DFT results

| compound | space group | system | functional | theoretical Eg [eV] |
|---|---|---|---|---|
| monoclinic GaCsSe₂(001) | C2/c | 11.3 Å film | GW (G0W0 from r2SCAN) | 4.72 |
| Mg3Pd | P63/mmc | (11-20) surface, 4.6 Å film | hybrid DFT (HSE06) | 0.00 |